DFT results

Na$_{2}$HgBr$_{2}$Cl$_{2}$ in Cmmm, No. 65 by DFT-HSE06 (remark: doubtful: it includes the strain energy of another functional's geometry) → energy of mixing from Na2HgBr4 and Na2HgCl4 in the Cmmm structure -12.33 meV/atom